Calculated properties

When Ti2AlC MAX phase (P6_3/mmc) is calculated with AM05, the density of states within about 0.4 eV of the Fermi energy is 0.391 states/eV per atom.

When the (110) surface of Fe3Co2 (P4/mmm) (7.9 Å film) is calculated with HSE06, the density of states within about 0.2 eV of the Fermi energy is 0.228 states/eV per atom, the spin polarization around the Fermi energy is 15.18 % and the largest single-site spin moment (m_max) is 3.355 μ_B.

We ran optB86b-vdW on Cs2Rb2OAt2 (I4/mmm) (remark: doubtful: it includes the strain energy of another functional's geometry) and found that its heat of formation is -1.44 eV/atom.

We ran r2SCAN on a neutral Mo interstitial in ZrMoN2 (P-6m2) (32-atom cell) and found that its largest host-atom relaxation distance is 1.161 Å.

When the (100) surface plane of potassium silver selenide (KAgSe) (P4/nmm) (17.8 Å film) is calculated with PBEsol, the calculated direct band gap is 0.418 eV.

When a Pt-for-Ni substitution (PtNi) in calcium nickel oxide (Ca4NiO6) (R-3c) (1 in 4) is calculated with HISS, the calculated largest spacing between adjacent energy levels near the Fermi level is 3.399 eV and the calculated energy separation between the highest filled and lowest empty states is 3.399 eV.

We ran r²SCAN+rVV10 on a vanadium-for-Al substitution in 2H delafossite AgAlO2 (1 in 8) and found that its net magnetic moment of the simulation cell (spin only) is 2 μ_B and its largest single-site spin moment (m_max) is 1.605 μ_B.

We ran N12 on a (110)-oriented WSb2S surface (C2/m) (9.4 Å film) and found that its work function φ is 4.11 eV.

When the (11-20) surface of CaIrGaAl (R3m) (4.3 Å film) is calculated with r2SCAN, the specific surface energy is 1.20 J/m2.

When a (100)-oriented intermetallic Cu3In surface (I4/mmm) (3.8 Å film) is calculated with r²SCAN+SOC (remark: doubtful: it includes the strain energy of another functional's geometry), the specific surface energy is 1.18 J/m2.

When a sheet of V2Se3 (C2/m) (2 layers) is calculated with rev-vdW-DF2 (remark: doubtful: the average over energy may be far from the value at the Fermi level itself, and can even change the other way), the density of states within about 0.2 eV of the Fermi energy is 0.432 states/eV per atom.

We ran SevenNet-l3i5 (machine-learned potential) on the (010) surface of Ca3Rh (Pnma) (9.3 Å film) and found that its specific surface energy is 0.23 J/m2.

When intermetallic Y3Zn (Cmmm) is calculated with PBEsol, the volume is 26.5 Å^3/atom.

We ran PET-OMat-S (machine-learned potential) on a (100)-oriented Zr2PtSi2Ge surface (Pmn2_1) (8.1 Å film) and found that its specific surface energy is 1.37 J/m2.

When a (11-20)-oriented beta-SrCN2 surface (7.9 Å film) is calculated with PBEsol, the EA is 1.51 eV.

We ran MS-B86bl on a (010)-oriented ordered Ta0.5Nb0.5Au surface (Cmm2) (8.4 Å film) and found that its density of states within about 0.2 eV of the Fermi energy is 0.757 states/eV per atom.